Q: What does LDA give for monoclinic GaNCl (space group #12) (remark: doubtful)?
A: The orientationally averaged effective hole mass (harmonic average) is 3.363 m_e.

Task: estimate the PBEsol result for rhombohedral TlInF₆ (space group #148) (remark: doubtful).
Answer: orientationally averaged effective hole mass (harmonic average) 2.060 m_e

Task: estimate the r²SCAN result for monoclinic In₆Al₃GaP₁₀ (space group #6).
Answer: orientationally averaged effective hole mass (harmonic average) 0.257 m_e

Q: What does HLE16 give for C9H5N (space group P-1) (+0.75% biaxial strain in the (001) plane) (remark: doubtful)?
A: The orientationally averaged effective hole mass (harmonic average) is 4.899 m_e.

Q: What does r2SCAN+rVV10 give for triclinic C₂₈H₂₄N₂O₄S₄ (space group #2) (external pressure of 2 GPa) (remark: doubtful: the cell isn't fully relaxed)?
A: The orientationally averaged effective hole mass (harmonic average) is 7.803 m_e.

Q: What does r2SCAN+D3(BJ) give for trigonal In₇GaSe₄S₄ (space group #156) (+3% biaxial (0001) strain at constant perpendicular cell length)?
A: The orientationally averaged effective hole mass (harmonic average) is 0.336 m_e, the total energy per atom referenced to zero strain is 14.41 meV atom⁻¹ and the mean biaxial stress (tension positive) is 2.706 GPa.

Experimentally, unstrained TiO2 (anatase, I41/amd) has a hole mass of 0.8 m_e.
Q: What does GFN1-xTB (tight binding) give for brookite TiO2 (space group Pbca) (+2.25% shear strain between [010] and [001])?
A: The orientationally averaged effective hole mass (harmonic average) is 3.183 m_e, the total energy per atom referenced to zero strain is 0.918 meV atom⁻¹ and the stress in shear is 1.377 GPa.

Q: What does rSCAN give for face-centered cubic krypton (remark: doubtful)?
A: The orientationally averaged effective hole mass (harmonic average) is 2.050 m_e.

Task: estimate the PBEsol result for rhombohedral TiPt₂S₃Se₃ (space group #146) (remark: doubtful).
Answer: orientationally averaged effective hole mass (harmonic average) 1.066 m_e

Task: estimate the PBEsol result for rhombohedral Hf₂Ge₂TiO₁₀ (space group #160).
Answer: orientationally averaged effective hole mass (harmonic average) 0.926 m_e

Task: estimate the r2SCAN+D4 result for AsSeBr (space group P63mc).
Answer: orientationally averaged effective hole mass (harmonic average) 0.773 m_e

Task: estimate the PBEsol result for tetragonal Rb₂MgBr₂Cl₂ (space group #139).
Answer: orientationally averaged effective hole mass (harmonic average) 1.819 m_e, Voigt–Reuss–Hill shear modulus 9.78 GPa, VRH-averaged elastic modulus E 25.35 GPa, C11 42.35 GPa and C12 13.00 GPa

Q: What does r²SCAN give for monoclinic InAl₇As₇Sb (space group #8) (remark: doubtful)?
A: The orientationally averaged effective hole mass (harmonic average) is 0.283 m_e.

Q: What does PBEsol give for orthorhombic SrSn₃Ti₄O₁₂ (space group #38) (-0.5% strain applied along the [010] axis) (remark: doubtful)?
A: The orientationally averaged effective hole mass (harmonic average) is 0.751 m_e.

Q: What does r²SCAN give for AgAlS2 (space group P3m1) (+1.5% shear strain between [1-100] and [0001]) (remark: doubtful)?
A: The orientationally averaged effective hole mass (harmonic average) is 0.727 m_e.

Task: estimate the MS-B86bl result for cubic BeZn₃Se₄ (space group #215).
Answer: orientationally averaged effective hole mass (harmonic average) 0.332 m_e